Calculated properties

formula, space group, theory, result
Cr3O6Sn, "R-3, No. 148", r²SCAN+U, density 5.07 g/cm³; energy above competing phases 87 meV/atom
Co6Fe3Ge3O16, "P1, No. 1", r²SCAN, computed band gap 0.39 eV
Co5Ga3, "P4/mmm, No. 123", r²SCAN, energy of formation -0.09 eV/atom
Ag2Cd4PdRh, "P4mm, No. 99", r²SCAN+rVV10, density 10.47 g/cm³; energy above competing phases 22 meV/atom; cohesive energy 2.94 eV/atom; states at Fermi level 0.30 per eV per atom
Co3OF4, Imm2, "PET-OMat, harmonic, on a structure that the potential relaxed and DFT didn't", "lowest optical phonon at Γ (negative if imaginary) by a learned potential 109 cm⁻¹; highest phonon at Γ without the LO shift by a learned potential 489 cm⁻¹; lowest phonon among the waves that double the cell (negative if imaginary) by a learned potential 54 cm⁻¹; most imaginary phonon (negative, or 0 if there is none) by a learned potential 0 cm⁻¹; top of the phonon spectrum by a learned potential 570 cm⁻¹; mean phonon frequency by a learned potential 265 cm⁻¹"
BaF4Fe, "I4/mcm, No. 140", r²SCAN+U, energy of formation -3.30 eV/atom
Nb2V4ZnAl, Pmmm, r²SCAN, net moment 0.00 μB/atom
Ge4H7P3, "P1, No. 1", r²SCAN, density 2.87 g/cm³; energy above competing phases 24 meV/atom; cohesive energy 3.00 eV/atom
CuSb2Tm5, "I4/mcm, No. 140", "the learned potential PET-OMat, at its own relaxed structure and not DFT's", "volume in a learned potential, at its own relaxed structure 25.56 Å³ per atom; formation energy in a learned potential, at its own relaxed structures -0.592 eV per atom; energy above rivals in a learned potential, at its own relaxed structures 48 meV per atom"
GaLi2Mn2Te5, "C2, No. 5", r²SCAN, volume 30.6 Å³/atom
La2Rh3Sn5, "Ibam, No. 72", GGA-PBE, net moment 0.00 μB/atom
NaLiCu2O2, Imm2, r²SCAN, energy of formation -1.16 eV/atom